[DFT (LDA)] LiAu3 [Fmmm]: near-Fermi-level density of states (DOS, window half-width ≈ 0.4 eV) = 0.226 states/eV per atom
[DFT (LDA)] Cu3Au-type Pt3Ni, (111) surface, thickness t = 9.0 Å (remark: not the ground state; doubtful: it includes the strain energy of another functional's geometry): surface energy per unit area = 2.41 J/m^2